DFT results

Ag3Cu3Sn2 (Pm) | r2SCAN | E_f: 0.08 eV/atom